Calculated properties

Q: What does PBEsol give for monoclinic In5AlAs6 (Pm, monoclinic)?
A: The calculated HOMO-LUMO gap is 0.022 eV.

Q: What does rev-vdW-DF2 give for Ta on the Te site in hexagonal GaTe (P63/mmc, hexagonal) (1 in 16) (remark: doubtful: it includes the strain energy of another functional's geometry)?
A: The substitution energy is 4.38 eV.

Q: What does HSE06 give for a 2D sheet of monoclinic WMoSTe3 (P21/m, monoclinic) (1 layer) (remark: doubtful)?
A: The CBM depth below vacuum is 3.88 eV.

Task: estimate the PBEsol result for the (100) surface of Zr2RuGe2 (P4/mbm) (9.7 Å film).
Answer: specific surface energy 2.11 J/m^2

Task: estimate the r2SCAN result for a neutral Se vacancy (site 1 of 4) in a sheet of Mo3S2Se4 (27-atom cell) (remark: doubtful).
Answer: ionization energy 5.50 eV

Task: estimate the PBEsol result for a neutral Cu-on-Nb antisite defect in tetragonal NbPd6Cu (P4/mmm, tetragonal) (32-atom cell, from the pure elements).
Answer: formation energy E_f 2.18 eV

Q: What does HSE06 give for Al substituting for In (6-fold site) in brownmillerite Sr2In2O5 (Ima2) (1 in 8)?
A: The calculated maximum gap around the Fermi energy is 2.747 eV and the calculated HOMO-LUMO gap is 2.747 eV.

Task: estimate the HSE06 result for P on the Se site (site 4 of 4) in monoclinic YSeF (P21/m, monoclinic) (1 in 16).
Answer: total magnetization of the cell 1 μ_B and highest spin moment of any atom 0.562 μ_B

Q: What does PET-OMat-S (machine-learned potential) give for cubic NbCo2Cu (Fm-3m, cubic)?
A: The arithmetic mean of the Voigt and Reuss shear moduli is 54.14 GPa, the polycrystalline Young's modulus (Hill) is 149.0 GPa, the C11 is 220.4 GPa, the C12 is 190.4 GPa, the C44 is 118.1 GPa and the Poisson's ratio (Hill) is 0.376.

Q: What does r2SCAN+SOC give for tetragonal Ba2SrMg (P4/mmm, tetragonal)?
A: The density of states within about 0.4 eV of the Fermi energy is 1.190 states/eV per atom.

Task: estimate the HSE06 result for a neutral vanadium vacancy in CrVO4-type PVO4 (36-atom cell) (remark: not the ground state).
Answer: calculated HOMO-LUMO gap 2.092 eV, total magnetization of the cell 7 μ_B and highest spin moment of any atom 1.653 μ_B

Q: What does r2SCAN give for rhombohedral Ir4BiAs3S4 (R3, rhombohedral)?
A: The vt (polycrystal) is 3.158 km/s and the ΘD (elastic) is 403.3 K.

Task: estimate the HISS result for the (11-20) surface of ScAuIn (P-6m2) (4.7 Å film) (remark: doubtful: it includes the strain energy of another functional's geometry).
Answer: specific surface energy 1.18 J/m^2

Q: What does MS0 give for a neutral Mg vacancy (13-fold site) in tetragonal Mg2ZrRh (P4mm, tetragonal) (32-atom cell)?
A: The density of states within about 0.4 eV of the Fermi energy is 0.660 states/eV per atom.

Task: estimate the MACE-MPA-0 (machine-learned potential) result for tetragonal V8Au (I4/mmm, tetragonal).
Answer: C44 45.04 GPa, Poisson's ratio (Hill) 0.366, longitudinal wave velocity of the polycrystalline aggregate 5.388 km/s, vt (polycrystal) 2.477 km/s and ΘD (elastic) 346.3 K

Task: estimate the rev-vdW-DF2 result for monoclinic Se2O (C2, monoclinic) (remark: doubtful).
Answer: atomic volume 19.0 Å^3/atom